Simulation summary

compound; symmetry; system; functional; remark; result
K2IrCl2Br4; C2/m; (110) surface, 11.5 Å film; r2SCAN; doubtful; N(E) within ~0.2 eV of EF 0.382 states/eV per atom
tetragonal GeHf4Ni; I422; (100) face, 6.5-Å-thick slab; PBEsol; -; N(E) within ~0.2 eV of EF 1.026 states/eV per atom
KRuO4; I41/a; (001) surface, 12.6 Å film; PBEsol; -; "N(E) within ~0.2 eV of EF 0.749 states/eV per atom; spin polarization P close to the Fermi level 83.78 %; maximum spin magnetic moment on a single atom 0.421 Bohr magnetons"
FeCoSi; P-62m; (10-10) surface, 10.1 Å film; PBEsol; -; "N(E) within ~0.2 eV of EF 1.157 states/eV per atom; spin polarization P close to the Fermi level -68.25 %; maximum spin magnetic moment on a single atom 2.374 Bohr magnetons"
C6NbSc3Ta2; -; thin (010)-oriented layer, ~14 Å thick ({11-20} of the parent hexagonal lattice), outermost Sc replaced by Hf; HISS; -; N(E) within ~0.2 eV of EF 0.165 states/eV per atom
hexagonal Cu2GaMg3Y3; P-62m; (10-10) face, 19.3-Å-thick slab; r2SCAN+D3(BJ)-ATM; -; N(E) within ~0.2 eV of EF 0.655 states/eV per atom
CaAg3In; I4mm; (100) surface, 10.3 Å film; HISS+SOC; -; N(E) within ~0.2 eV of EF 0.423 states/eV per atom
hexagonal Sc3Zr; P-6m2; (11-20) face, 9.8-Å-thick slab; r2SCAN+SOC; -; N(E) within ~0.2 eV of EF 1.630 states/eV per atom
orthorhombic CHf6N5; Cmmm; (010) face, 20.4-Å-thick slab; TASK; -; N(E) within ~0.2 eV of EF 0.230 states/eV per atom
Ba2NbO4; I4/mmm; -; r2SCAN; -; N(E) within ~0.2 eV of EF 0.393 states/eV per atom
WC-type HfS; -; (11-20) face, 11.7-Å-thick slab; PBEsol; -; N(E) within ~0.2 eV of EF 0.658 states/eV per atom
MgPSn; -; thin (100)-oriented layer, ~9 Å thick, indexed on the ordered crystal's axes; r2SCAN; doubtful; N(E) within ~0.2 eV of EF 0.302 states/eV per atom
TaPt2Ni; Pmmn; (100) surface, 11.0 Å film; r2SCAN; -; N(E) within ~0.2 eV of EF 0.474 states/eV per atom
orthorhombic Al4TaTi; Cmcm; (010) face, 6.1-Å-thick slab; r2SCAN+SOC; -; N(E) within ~0.2 eV of EF 0.467 states/eV per atom
monoclinic C3Ti2W2; C2/m; (001) face, 15.4-Å-thick slab; SOGGA; -; N(E) within ~0.2 eV of EF 0.457 states/eV per atom
BaCuSe2; P4/nmm; -; HSE06; -; N(E) within ~0.2 eV of EF 0.249 states/eV per atom